Calculated properties

With HSE06 on r²SCAN geometries, we obtain for a Ga atom (bonded to 4 O at 1.79 to 1.89 Å) in a-InGaZnO₄ obtained at a quenching rate of 3 K ps⁻¹ (defect-free, quenched sample 3) (remark: such values missed their lab check; a learned potential made the glass) a ⁷¹Ga C_Q of -21.9 MHz.